First-principles data

formula & system & method & remark & result \\
\hline
the aqueous cleavage of the Cd-Se bond of Cd(OH)(H2O)2-SeH (a cluster model of CdSe) by water & 3 further explicit waters, in pure water, hydrolysis & PBE0-D3(BJ)/SMD//B3LYP-D4 & this method missed its lab check; includes the metal's uptake of water; the metal may hold too few waters & G(reactant complex) − G(separated reactants) at 25 °C -13.0 kJ mol⁻¹; Gibbs energy of activation Δ‡G from separated reactants (cadmium–selenium bond cleavage, T = 25 °C) 50.7 kJ mol⁻¹; free energy of the product complex with respect to the isolated reactants at 25 °C 49.0 kJ mol⁻¹ \\
cleavage of the Si–Si bond in the Si cluster model SiF$_3$-SiH$_2$F by aqueous HF$_2$⁻ & explicit solvation by 3 further H2O, 1 mol dm⁻³ etchant, by an associative mechanism & ωB97M-V/SMD//B3LYP-D4 & this method missed its lab check & G(reactant complex) − G(separated reactants) at 25 °C 24.5 kJ mol⁻¹; ΔG$_{TS1}$ referenced to the separate reactants (Si–O bond making and H transfer, T = 25 °C) 27.7 kJ mol⁻¹; ΔG(INT1, adduct) at 25 °C relative to separated reactants -8.9 kJ mol⁻¹; Gibbs energy of the second transition state relative to the separated reactants (Si-F forms, Si-O breaks and 3 H transfers, 25 °C) 16.3 kJ/mol; Gibbs free energy of the second intermediate (adduct) relative to the separated reactants at 25 °C -29.6 kJ mol⁻¹; relative Gibbs energy of TS3 at 25 °C (Si-F bond formation and H transfer, separated reactants = 0) -12.7 kJ mol⁻¹ \\
aqueous Si(OH)$_3$-N(CH$_3$)SiH$_3$ + HF + H$_3$O⁺ reaction (Si–N cleavage, SiCN cluster model) & 3 more waters included explicitly, 1 mol dm⁻³ etchant with its components already associated, proceeds associatively & ωB97M-V/C-PCM//B3LYP-D4 & this method missed its lab check & G(reactant complex) − G(separated reactants) at 25 °C -4.3 kJ mol⁻¹; ΔG$_{TS1}$ referenced to the separate reactants (Si–F bond making and H transfer, T = 25 °C) 4.8 kJ mol⁻¹; Gibbs free energy of the intermediate (adduct) relative to the separated reactants at 25 °C -28.3 kJ mol⁻¹; Gibbs energy at 25 °C of the second transition state, where the silicon–nitrogen bond breaks, referenced to infinitely separated reactants 3.5 kJ mol⁻¹; free energy of the product complex with respect to the isolated reactants at 25 °C -95.2 kJ mol⁻¹ \\
aqueous cleavage of the Si-O bond of Si(OH)2-O in the ring Si(OH)2O(SiH2O)2 (a cluster model of strained SiO2) by OH⁻ with N(CH3)4⁺ & 3 more waters included explicitly, 1 mol dm⁻³ etchant with its components already associated, proceeds associatively & ωB97M-V/SMD//B3LYP-D4 & this method missed its lab check & G(reactant complex) − G(separated reactants) at 25 °C -24.8 kJ mol⁻¹; ΔG$_{TS1}$ vs. isolated reactants (Si–O bond making plus 2 H transfers, T = 25 °C) 31.2 kJ mol⁻¹; Gibbs free energy of the intermediate (adduct) relative to the separated reactants at 25 °C -12.9 kJ mol⁻¹; Gibbs energy at 25 °C of the second transition state, where the silicon–oxygen bond breaks, referenced to infinitely separated reactants 8.7 kJ mol⁻¹; free energy of the product complex with respect to the isolated reactants at 25 °C -33.5 kJ mol⁻¹ \\
Zn-O bond cleavage in Zn(OH)(H$_2$O)$_2$-OSn(OH)$_3$ (a cluster model for In, Ga, Zn or Sn oxides such as IGZO or ITO) by HF$_2$⁻ in aqueous solution & 3 additional explicit water molecules, 1 M etchant, pathway in which the metal first binds the incoming group & ωB97M-V/C-PCM//B3LYP-D4 & this method missed its lab check; includes the metal's uptake of water; the metal may hold too few waters; forms with a further bridge, which can be much lower, were left out & G(reactant complex) − G(separated reactants) at 25 °C -119.8 kJ mol⁻¹ \\
breaking of the Ga-N bond in a cluster model of GaN, GaCl$_2$(H$_2$O)-NHGa(OH)$_2$(H$_2$O), on reaction with F⁻ in the aqueous phase & 3 additional explicit water molecules, 1 M etchant, pathway in which the metal first binds the incoming group & LC-ωPBE-D3(BJ)/SMD//B3LYP-D4 & this method missed its lab check; includes the metal's uptake of water; the metal may hold too few waters; forms with a further bridge, which can be much lower, were left out & G(reactant complex) − G(separated reactants) at 25 °C 9.4 kJ mol⁻¹; ΔG$_{TS1}$ vs. isolated reactants (Ga–F bond making plus 2 H transfers, T = 25 °C) 28.1 kJ mol⁻¹; Gibbs free energy change from the separated reactants to the bond-intact intermediate bearing a new non-water ligand on the metal center at 25 °C 0.5 kJ mol⁻¹; Gibbs energy at 25 °C of the second transition state, where the gallium–nitrogen bond breaks, referenced to infinitely separated reactants 60.9 kJ mol⁻¹; free energy of the product complex with respect to the isolated reactants at 25 °C -23.3 kJ mol⁻¹ \\
the aqueous oxidation of the Ge-Ge bond of Ge(GeH3)2(OH)-GeH3 (a cluster model of germanium) by H2O2 with HCl & 3 further explicit waters, etchant at 1 mol/L, its parts already together, one-step oxidation & LC-ωPBE-D3(BJ)/SMD//B3LYP-D4 & this method missed its lab check & G(reactant complex) − G(separated reactants) at 25 °C -0.2 kJ mol⁻¹; G$_{TS}$ − G$_{reactants}$ (separated reactants) for making 2 Ge-O bonds and breaking Ge-Ge and O-O, at 25 °C 143.8 kJ mol⁻¹; free energy of the product complex with respect to the isolated reactants at 25 °C -364.2 kJ mol⁻¹ \\
Ge–O bond cleavage in Ge(OH)$_3$-OSiH$_3$ (a cluster model of SiGe oxide) by HF in aqueous solution & explicit solvation by 6 further H2O, 1 mol dm⁻³ etchant, by an associative mechanism & ωB97M-V/C-PCM//B3LYP-D4 & this method missed its lab check & G(reactant complex) − G(separated reactants) at 25 °C 21.1 kJ mol⁻¹; free energy of the Ge–F bond-forming transition state TS1 relative to the isolated reactants at 25 °C 40.6 kJ mol⁻¹; ΔG(INT1, adduct) at 25 °C relative to separated reactants 17.4 kJ mol⁻¹; TS2 free energy vs. free reactants (2 H transfers, 25 °C) 28.4 kJ mol⁻¹; Gibbs free energy of the second intermediate (adduct) relative to the separated reactants at 25 °C 17.7 kJ mol⁻¹; free energy at 25 °C of the third activated complex (cleavage of the Ge-O bond) with the separated reactants taken as zero 29.0 kJ mol⁻¹ \\
aqueous cleavage of the Si-H bond of SiH-H on an edge of a ten-atom cage cut from silicon and capped with H, as on a (100) face (a cluster model of silicon) by HF with H3O⁺ & 3 extra explicit H2O, [preassociated etchant] = 1 M, direct route, no adduct & ωB97M-V/C-PCM//B3LYP-D4 & this method missed its lab check & G(reactant complex) − G(separated reactants) at 25 °C 42.8 kJ mol⁻¹; Gibbs energy of the activated complex minus that of the isolated reactants at 25 °C (Si–F formation and Si–H rupture with 3-fold hydrogen transfer) 114.2 kJ mol⁻¹; free energy of the product complex with respect to the isolated reactants at 25 °C -37.2 kJ mol⁻¹ \\
H$_2$F$_3$⁻-induced splitting of the Si–N bond of the water-solvated silicon nitride cluster Si(OH)F$_2$-NHSiH$_3$ & explicit solvation by 3 further H2O, 1 mol dm⁻³ etchant, by an associative mechanism & PBE0-D3(BJ)/SMD//B3LYP-D4 & this method missed its lab check & G(reactant complex) − G(separated reactants) at 25 °C 10.8 kJ mol⁻¹; free energy of the Si–F bond-forming transition state TS1 relative to the isolated reactants at 25 °C 31.5 kJ mol⁻¹; ΔG(INT1, adduct) at 25 °C relative to separated reactants 2.8 kJ mol⁻¹; TS2 free energy vs. free reactants (2 H transfers, 25 °C) 8.7 kJ mol⁻¹; Gibbs free energy of the second intermediate (adduct) relative to the separated reactants at 25 °C -12.6 kJ mol⁻¹; free energy of the product complex with respect to the isolated reactants at 25 °C -45.0 kJ mol⁻¹ \\
the aqueous cleavage of the Ge-O bond of Ge(OH)3-OH by HF & 3 further explicit waters, etchant at 1 mol/L, associative path & ωB97M-V/C-PCM//B3LYP-D4 & this method missed its lab check & G(reactant complex) − G(separated reactants) at 25 °C 16.0 kJ mol⁻¹; Gibbs free energy of the second intermediate (adduct) relative to the separated reactants at 25 °C -3.7 kJ mol⁻¹; free energy of the product complex with respect to the isolated reactants at 25 °C 5.3 kJ mol⁻¹ \\
aqueous-phase oxidation of GeH$_2$(OH)-SiH$_3$ (a model cluster for SiGe) with H$_2$SO$_5$ at the Ge-Si bond & +3 explicit H2O, [preassociated etchant] = 1 M, stepwise oxidation & ωB97M-V/SMD//B3LYP-D4 & this method missed its lab check & G(reactant complex) − G(separated reactants) at 25 °C 9.9 kJ mol⁻¹; Gibbs energy change on forming the intermediate (bond not yet broken) from the isolated reactants at 25 °C 74.2 kJ mol⁻¹; Gibbs energy of the second transition state relative to the separated reactants (Ge-O forms, Ge-Si breaks, O-O breaks and H transfer, 25 °C) 82.9 kJ/mol; free energy of the product complex with respect to the isolated reactants at 25 °C -448.1 kJ mol⁻¹ \\